DFT results

SrRh3B2 (P6/mmm) | r²SCAN | electric field gradient V_zz at Sr: 18.1 ×10²¹ V/m² | quadrupole asymmetry parameter for strontium: 0.00 | magnitude of the Sr quadrupole coupling constant: 134 MHz | highest Sr NQR frequency: 22.3 MHz | electric field gradient V_zz at Rh: -1.84 ×10²¹ V/m² | quadrupole asymmetry parameter for rhodium: 0.50
La2PtCu (Amm2) | r²SCAN | spectral reflectance R(λ) at 450 nm: 38 % | spectral reflectance R(λ) at 550 nm: 48 % | spectral reflectance R(λ) at 633 nm: 49 % | spectral reflectance R(λ) at 650 nm: 51 %
AmSe (Fm-3m) | r2SCAN+rVV10 | magnetic moment per atom: 3.5 μB/atom
Na3AmV2O8 (P21/c) | r²SCAN | mean net atomic charge of Na from Bader analysis: 0.89 e | mean net atomic charge of Am from Bader analysis: 2.18 e | mean net atomic charge of V from Bader analysis: 2.24 e | mean net atomic charge of O from Bader analysis: -1.17 e
Ta5VMn4 (P4/mmm) | r²SCAN | electric field gradient V_zz at V: 2.00 ×10²¹ V/m² | quadrupole asymmetry parameter for vanadium: 0.00 | magnitude of the V quadrupole coupling constant: 2.52 MHz | highest V NQR frequency: 0.540 MHz
Sr3Pd2Sb3 (Cmcm) | r2SCAN+rVV10 | palladium 4d occupation number per atom: 9.5 | Pd 4d-band center vs. E_F (occupied states): -2.83 eV | antimony 5s occupation number per atom: 1.7 | Sb 5s-band center vs. E_F (occupied states): -9.42 eV | antimony 5p occupation number per atom: 4.2 | Sb 5p-band center vs. E_F (occupied states): -2.57 eV
ScCu4Si2 (R-3m) | r²SCAN | abs. cross section per particle volume (small sphere in water, 400–700 nm): 21 μm²/μm³ | abs. cross section per particle volume (small sphere in water, 700–1350 nm): 5.4 μm²/μm³
chalcopyrite silver selenogallate | r2SCAN+rVV10 shifted to the HSE06 gap | calculated absorption onset relative to the band gap: 0.15 eV | optical absorption edge at 10 μm⁻¹ (direct transitions only): 2.77 eV | direct contribution to the absorption coefficient at 589 nm: 4.9 per μm | ideal solar cell efficiency for a 0.5 μm thick absorber with direct absorption only: 28.1 %
Rb2CuHgF6 (I4/mmm) | HSE06 | size of the largest magnetic moment inside any copper atomic sphere: 0.81 μB
Zn2FeWO6 (P1) | r2SCAN+U | magnetic moment per atom: 0.0 μB/atom
PbIn2I2Br2 (C2/m) | r2SCAN+rVV10 shifted to the HSE06 gap | long-wavelength index of refraction: 2.52 | high-frequency dielectric constant ε_∞: 6.34 | optical constant n at 589 nm: 2.90 | long-wavelength Δn: 0.280 | birefringence at 589 nm: 0.489 | optical absorption edge at 1 μm⁻¹ (direct transitions only): 2.10 eV
Ag2Pd3Te8 (C2/m) | r2SCAN+rVV10 | V/N: 26 A^3/atom
C18H10Cl2N2 (P21/c) | r2SCAN+rVV10 | heat of formation: 0.0 eV per atom
MgGa3 (I4/mmm) | r²SCAN | real permittivity ε′ at 633 nm: -53 | imaginary permittivity ε″ at 633 nm: 31
Co4NiIr3 (C2/m) | r²SCAN | elastic stiffness C44: 165 GPa | elastic stiffness C55: 85.2 GPa | elastic stiffness C66: 147 GPa | elastic stiffness C15: -41.7 GPa | elastic stiffness C25: -5.4 GPa | elastic stiffness C35: 44.0 GPa
Nb5VSb2 (P-4m2) | r²SCAN | average QTAIM atomic volume of Nb: 16.7 Å^3 | average QTAIM atomic volume of V: 13.1 Å^3 | average QTAIM atomic volume of Sb: 23.2 Å^3